First-principles data

formula; space group; case; method; remark; calculated bandgap energy [eV]; experiment
Y2HfO5; Cmcm; -; HSE06@PBE; -; 5.85; -
Ga4P3Sb; I-42m; (100) surface, 5.6 Å film; optPBE-vdW; doubtful: the cells may differ in a second way, such as a distortion that only some of them made, so their differences needn't come from the stated change; 0.00; -
InZn2Au2 (100) surface; P4/mbm, tetragonal; 3.9 Å film; SG4; -; 0.00; -
VCrRuGa; F-43m; (110) surface, 4.2 Å film; PBEsol+SOC; doubtful; 0.00; -
ZnCsAs (010) surface; C2/m, monoclinic; 6.3 Å film; TM; -; 0.81; -
Sr2AuN; R-3m; (11-20) surface, 5.7 Å film; HISS; -; 0.45; -
beta′-AlNi2Ti (110) surface; -; 8.2 Å film; DFT (LDA); -; 0.00; bulk AlNi2Ti (Heusler, Fm-3m): band gap 0 eV (a metal, no gap)
PtCo2 (110) surface; I4/mmm, tetragonal; 9.3 Å film; BEEF-vdW; -; 0.00; -